Within HSE06 on r2SCAN+rVV10 geometries, Si/Sn co-substituted Pca2₁ HfO2 (Si on 6.25% of cation sites, Sn on 6.25% of cation sites) (0 GPa, one Hf28Si2Sn2O64 quasirandom supercell, spatially uniform +P to −P switching, cross-plane oxygen motion through Pbcm) (remark: the polar phase is strongly distorted) is found to have a computed band gap (at the transition state) of 5.21 eV.
Within DFT (r2SCAN), BeO with 25% cation-site Mg doping in the layered-hexagonal (h-BN-type) phase, layers held planar (cell and ions relaxed to zero stress, single Be36Mg12O48 SQS cell) (remark: the same calculation in HSE06 missed its lab check) is found to have a computed band gap (counting any defect levels) of 5.52 eV.
centrosymmetric orthorhombic (Pbcn) HfO2 with Gd dopants on 6.25% of the metal sites and dopant-compensating vacancies on 1.56% of the O sites (epitaxial constraint: polar phase (001), biaxial strain -2%, orientation of lowest energy for this phase, 1 SQS, Hf30Gd2O63) was studied in r2SCAN+rVV10 (remark: not checked against measurements; 4f levels left out), where its computed band gap (counting any defect levels) equals 3.83 eV.
AlN, layered hexagonal, buckling suppressed by constraint, cation-site dopants Ca (16.7%) and Hf (16.7%) (epitaxially strained to the (0001) plane of the wurtzite phase at -1% biaxial strain, single Al32Ca8Hf8N48 SQS) was studied in DFT (PBEsol) (remark: the same calculation in HSE06 missed its lab check), where its computed band gap (counting any defect levels) equals 1.25 eV.
Sr/Mo co-substituted Pca2₁ HfO2 (Sr on 6.25% of cation sites, Mo on 6.25% of cation sites) (cell and ions relaxed to zero stress, single Hf28Sr2Mo2O64 SQS cell) was studied in HSE06 on r2SCAN+rVV10 geometries (remark: not checked against measurements), where its computed band gap (counting any defect levels) equals 3.14 eV.
perovskite SrHfO3 with 6 Hf replaced by Sn in a supercell of 8 formula units (one special quasirandom structure, stress-free, space group P-1) was studied in DFT (LDA) (remark: not checked against measurements), where its computed band gap equals 2.87 eV.
Within HSE06 on r2SCAN+rVV10 geometries, α-PbO2-type TiO2 with 4 Sb for Ti and 1 Ti vacancy in 16 formula units (lowest in energy of the arrangements tried, cell shape and volume relaxed, space group C2) (remark: not checked against measurements; the α-PbO2-type cell's phonons weren't tested) is found to have a computed band gap of 4.02 eV.
a bilayer of MoSiGeN4 (N-Si-N-Mo-N-Ge-N from the bottom) in AbBcBbA BcCaCcB stacking (stacking listed bottom to top, anions in uppercase) was studied in HSE06 on r2SCAN+rVV10 geometries (remark: not checked against measurements), where its computed band gap equals 1.45 eV.
polar orthorhombic (Pca21) Hf0.5Zr0.5O2 with Ba on 6.25% of the cation sites and compensating vacancies on 3.12% of the O sites (clamped to the polar phase's (001) plane at -2% biaxial strain, in its own lowest orientation, one quasi-random Hf15Zr15Ba2O62 cell) was studied in DFT (r2SCAN) (remark: not checked against measurements), where its computed band gap (counting any defect levels) equals 4.32 eV.
Within HSE06 on r2SCAN+rVV10 geometries, polar orthorhombic (Pca21) ZrO2 with Er on 6.25% of the cation sites and compensating vacancies on 1.56% of the O sites ((001) film at 0% biaxial strain, one quasi-random Zr30Er2O63 cell, uniform polarization reversal with the polar and spacer layers swapping roles) (remark: 4f levels left out) is found to have a computed band gap (at the transition state) of 5.15 eV.
Within HSE06 on r2SCAN+rVV10 geometries, polar orthorhombic (Pca21) Hf0.5Zr0.5O2 with Lu on 6.25% of the cation sites and compensating vacancies on 1.56% of the O sites ((001) film at +2% biaxial strain, one quasi-random Hf15Zr15Lu2O63 cell, uniform polarization reversal with the polar and spacer layers swapping roles) is found to have a computed band gap (at the transition state) of 5.03 eV.
the antipolar Pbca phase of HfO2 with Al and Ta substituted on 6.25% and 6.25% of the cation sites, respectively (epitaxial constraint: polar phase (001), biaxial strain 0%, orientation of lowest energy for this phase, 1 SQS, Hf28Al2Ta2O64) was studied in HSE06 on r2SCAN+rVV10 geometries (remark: not checked against measurements), where its computed band gap (counting any defect levels) equals 5.31 eV.
Ca-doped antipolar orthorhombic Pbca Hf0.5Zr0.5O2 with 6.25% Ca on the cation sites and 3.12% charge-compensating O vacancies on the O sites (epitaxial constraint: polar phase (111), biaxial strain 0%, orientation of lowest energy for this phase, 1 SQS, Hf15Zr15Ca2O62) was studied in HSE06 on r2SCAN+rVV10 geometries (remark: not checked against measurements), where its computed band gap (counting any defect levels) equals 5.29 eV.
Within HSE06 on r2SCAN+rVV10 geometries, a heterobilayer of antiparallel GaSe-type AlSe stacked on ZrS2 in the AbC BaaB configuration (atomic planes listed from the bottom, A/B/C for anions, layers strained to share one in-plane unit cell) (remark: not checked against measurements) is found to have a computed band gap of 1.30 eV.
Within HSE06 on r2SCAN+rVV10 geometries, Hf0.5Zr0.5O2 in the polar orthorhombic (Pca2₁) phase with anion-site C (3.12%) and compensating vacancies on 3.12% of the O sites (cell and ions relaxed to zero stress, single Hf16Zr16C2O60 SQS cell) (remark: not checked against measurements) is found to have a computed band gap (counting any defect levels) of 3.35 eV.
antipolar orthorhombic (Pbca) ZrO2 with Ti on 12.5% of the cation sites (clamped to the polar phase's (111) plane at -2% biaxial strain, in its own lowest orientation, one quasi-random Zr28Ti4O64 cell) was studied in HSE06 on r2SCAN+rVV10 geometries (remark: not checked against measurements), where its computed band gap (counting any defect levels) equals 4.66 eV.